Within rVV10, SnTe (P21/m) is found to have a calculated density of 6.071 g/cm3, a mean distance to the closest neighbouring atom of 2.975 Å, a unit cell dimension a of 4.568 Å, a b of 4.645 Å, a c of 6.686 Å and a conventional unit cell angle β of 108.3 °. In experiments on SnTe (β, cubic, Fm-3m), the density is 6.445 g/cm³.